Computed values

crystal; system; functional; remark; ⁶⁹Ga isotropic HFC constant [MHz]; principal value of A(⁶⁹Ga) with the smallest magnitude [MHz]; ⁶⁹Ga hyperfine coupling Ayy (intermediate-magnitude principal value) [MHz]; largest-magnitude principal value of the ⁶⁹Ga hyperfine tensor [MHz]
amorphous Ga-Zn oxide (Ga:Zn = 1:2); "Ga atom (neighbours O at 1.84, 1.84, 1.86 and 1.88 Å; nearest metal Zn at 2.75 Å; 4.42 Å from the defect) at an O vacancy (charge +1; the missing O was bonded to 4 Zn; nearest metals Zn at 1.7 Å, Zn at 2.1 Å, Zn at 2.1 Å, Zn at 2.6 Å and Zn at 3.2 Å)"; HSE06 on r2SCAN geometries; "not checked against measurements; a learned potential made the glass; this method's Ga and In couplings were 30 to 70% too small in two measured radicals; the isotropic part lacks core polarization; this form is never the stable one in HSE06"; 110; 105; 105; 119
amorphous InGaZnO4 (cooled at 270 K/ps); "Ga atom (neighbours O at 1.82, 1.84 and 1.88 Å; nearest metal Zn at 3.00 Å; 1.6 Å from the defect) with the most spin in its sphere at an O vacancy (charge +1; the missing O was bonded to 1 Ga and 2 Zn; nearest metals Ga at 1.6 Å, Zn at 2.0 Å, Zn at 2.4 Å, Ga at 2.7 Å and Ga at 2.7 Å)"; HSE06 on r2SCAN geometries; "not checked against measurements; a learned potential made the glass; this method's Ga and In couplings were 30 to 70% too small in two measured radicals; the isotropic part lacks core polarization; this form is never the stable one in HSE06"; 1991; 1920; 1922; 2131
amorphous Ga-Zn oxide (Ga:Zn = 5:1); "Ga atom (neighbours O at 1.82, 1.84, 1.87 and 1.88 Å; nearest metal Ga at 3.08 Å; 4.63 Å from the defect) at an O vacancy (charge +1; the missing O was bonded to 3 Ga; nearest metals Ga at 1.8 Å, Ga at 2.1 Å, Ga at 2.6 Å, Ga at 3.1 Å and Ga at 3.1 Å)"; LAK on r2SCAN geometries; "not checked against measurements; a learned potential made the glass; the isotropic part lacks core polarization; this form is never the stable one in HSE06"; 80.5; 78.0; 78.1; 85.4
Ga-Zn-O in the amorphous phase (Ga:Zn at. ratio 1:1); "Ga atom (neighbours O at 1.82, 1.91 and 1.99 Å; nearest metal Zn at 2.81 Å; 2.94 Å from the defect) with the most spin in its sphere at an O vacancy holding one H (charge 0; as H on metal; the missing O was bonded to 2 Ga and 1 Zn; nearest metals Ga at 1.8 Å, Zn at 2.0 Å, Ga at 2.9 Å, Zn at 3.0 Å and Zn at 3.1 Å)"; HSE06 on r2SCAN geometries; "not checked against measurements; a learned potential made the glass; this method's Ga and In couplings were 30 to 70% too small in two measured radicals; the isotropic part lacks core polarization; this form is never the stable one in HSE06"; 2378; 2304; 2306; 2523
Ga-Zn-O in the amorphous phase (Ga:Zn at. ratio 2:1); "Ga atom (neighbours O at 1.81, 1.84, 1.86 and 1.87 Å; nearest metal Zn at 2.78 Å; 5.83 Å from the defect) at an O vacancy holding one H (charge 0; as H on metal; the missing O was bonded to 2 Ga and 1 Zn; nearest metals Zn at 1.9 Å, Ga at 2.0 Å, Ga at 2.5 Å, Ga at 2.7 Å and Ga at 3.2 Å)"; r²SCAN; "not checked against measurements; a learned potential made the glass; this method's Ga and In couplings were 30 to 70% too small in two measured radicals; the isotropic part lacks core polarization; this form is never the stable one in HSE06"; 61.8; 58.9; 59.1; 67.3
Ga-Zn-O in the amorphous phase (Ga:Zn at. ratio 1:5); "Ga atom (neighbours O at 1.84, 1.90 and 1.92 Å; H at 1.57 Å; nearest metal Zn at 2.81 Å; 1.57 Å from the defect) at an O vacancy holding one H (charge 0; as H on metal; the missing O was bonded to 1 Ga and 2 Zn; nearest metals Ga at 1.6 Å, Zn at 2.1 Å, Zn at 2.9 Å, Zn at 3.1 Å and Zn at 3.5 Å)"; r²SCAN; "not checked against measurements; a learned potential made the glass; this method's Ga and In couplings were 30 to 70% too small in two measured radicals; the isotropic part lacks core polarization; this form is never the stable one in HSE06"; 17.0; 13.5; 13.8; 23.8
Ga2O3 with an amorphous structure; "Ga atom (neighbours O at 1.88, 1.90, 1.92 and 2.29 Å; nearest metal Ga at 2.63 Å; 2.8 Å from the defect) with the most spin in its sphere at an O vacancy holding one H (charge 0; as H on metal; the missing O was bonded to 3 Ga; nearest metals Ga at 1.7 Å, Ga at 1.9 Å, Ga at 2.1 Å, Ga at 2.8 Å and Ga at 3.1 Å)"; LAK on r2SCAN geometries; "not checked against measurements; a learned potential made the glass; the isotropic part lacks core polarization; this form is never the stable one in HSE06"; 2517; 2458; 2463; 2630
amorphous indium gallium zinc oxide with an atomic ratio of In:Ga:Zn = 1:2:1; "Ga atom (neighbours O at 1.85, 1.91 and 1.93 Å; nearest metal Zn at 2.96 Å; 1.78 Å from the defect) with the most spin in its sphere at an O vacancy (charge +1; the missing O was bonded to 1 In and 2 Ga; nearest metals Ga at 1.8 Å, Ga at 2.3 Å, In at 3.3 Å, In at 3.3 Å and Ga at 3.5 Å)"; r²SCAN; "not checked against measurements; a learned potential made the glass; this method's Ga and In couplings were 30 to 70% too small in two measured radicals; the isotropic part lacks core polarization; this form is never the stable one in HSE06"; 3563; 3482; 3483; 3725